{"compound": "clean AlSb (110)", "system": "reaction GaCl3(g) → GaCl2* + Cl* (dissociative adsorption; GaCl2 goes to the Sb atom and Cl to the Al atom) at two bonded surface atoms (bare Al and bare Sb), lateral cell area of 1.61 nm²", "method": "r2SCAN+rVV10", "remark": "the saddle may be that of another motion", "TS distance between the Ga and Sb atoms that become bonded [Å]": 2.56, "TS distance between the Cl and Al atoms that become bonded [Å]": 2.14, "R(Ga-Cl) in the transition-state geometry, bond broken [Å]": 4.03, "lower bound on ν‡ (imaginary mode, absolute value) [cm-1]": 25}